Computed values

Within DFT (r2SCAN), Ag₂ZnSnSTe₃ (Cm, monoclinic) (+2% equibiaxial strain in (001)) (remark: doubtful: so small a gap may close between the k-points) is found to have a strong optical absorption onset E_onset at 10 μm⁻¹ of 1.314 eV, a reflectivity at 589 nm of 25.24 %, a refractive index at 589 nm of 2.849, an extinction coefficient k at 589 nm of 0.654, a refractive index at 193 nm of 1.649 and an extinction coefficient k at 193 nm of 1.946.
Within PBE0, BClBrI (P2₁/m, monoclinic) (-1% equibiaxial strain in (010)) is found to have a theoretical min. direct gap of 5.397 eV.
CaMnF6 (P312) was studied in PET-OMat-S+D3(BJ) (machine-learned potential), where its volume per atom equals 13.9 Å^3/atom.
Within DFT (r2SCAN), Sc₄CoCu₃ (P4/mmm, tetragonal) is found to have a vt (polycrystal) of 2.987 km/s and a Debye temperature derived from elastic moduli of 388.5 K.
Within HSE06+D3, Ar (Fm3̄m, cubic) (under 4.5 GPa pressure) is found to have a theoretical band-gap energy of 10.91 eV. As measured, Ar (solid, Fm-3m) at ambient pressure has a band gap of 14.16 eV.
Gd₂MoO₂ (I4/mmm, tetragonal) ([001] axis strained uniaxially by -1%) was studied in r2SCAN-L, where its net magnetization equals 3.58 Bohr magnetons per atom.
PrAgAl3 (I4mm) (+1.5% biaxial strain in the (100) plane, other dimensions held) was studied in hybrid DFT (HSE06), where its theoretical band-gap energy equals 0.00 eV.
Ba₂Bi₂O₅ (P2₁/c, monoclinic) was studied in HSE06+BSE, where its reflectivity at 589 nm equals 17.52 % and its refractive index at 589 nm equals 2.439.
Within rVV10, SnFBr (P2₁/m, monoclinic) is found to have a volume per atom of 26.0 Å^3/atom.
TeAsI (P3m1, trigonal) was studied in DFT (LDA), where its me* equals 0.29 m₀.
Ni₂Co₃Pd₂ (C2/m, monoclinic) was studied in DFT (PBEsol), where its mean bond length between the Ni site and its 12 nearest neighbours equals 2.530 Å.
BaAgZn₆ (P4/mmm, tetragonal) was studied in DFT (LDA), where its average DOS within approximately ±0.2 eV of the Fermi level equals 0.497 states/eV per atom.
Within MACE-MPA-0 (machine-learned potential), SnGe₈Si₃ (P3m1, trigonal) is found to have a volume per atom of 23.6 Å^3/atom.
Within DFT (r2SCAN), Sr4In4AsP3 (Pm) is found to have a density of 4.799 g/cm^3, an average distance from each atom to its closest neighbor of 2.778 Å, a lattice parameter a of 7.540 Å, a b-axis length of 4.819 Å, a cell length c of 9.310 Å and a cell angle beta (conventional cell) of 90.42 °.
Within DFT (r2SCAN), Mg₄AuCu₂Ga (R3̄m, rhombohedral) is found to have an average DOS within approximately ±0.2 eV of the Fermi level of 0.259 states/eV per atom.
BaRhIrSn₂ (I4̄m2, tetragonal) was studied in DFT (r2SCAN), where its average DOS within approximately ±0.2 eV of the Fermi level equals 0.363 states/eV per atom.